HSE12 run on CuAg2O in C2/m finished: ΔH_mix relative to Ag3O (P-31m) and Cu3O (P-31m) = 10.24 meV per atom
N12 run on Na2CdSiSe4 in I-42m finished: formation energy = -0.7 eV/atom